Compound  Symmetry  System  Functional  Remark  Highest zone-center phonon frequency [cm-1]
La2 O4 Se1 Te1 Y2  Amm2, orthorhombic  +1% (001) biaxial strain  r²SCAN  without LO-TO splitting  565
Ag2 Hg1 S2 Se2 Sn1  Fmm2, orthorhombic  -  PET-OMat-S (machine-learned potential)  without LO-TO splitting  288